{"formula": "orthorhombic Ca2MnS3", "sg": "#62", "xc": "r²SCAN", "d_NN(Mn–S) [Å]": 2.37, "d_NN(Ca–S) [Å]": 2.82}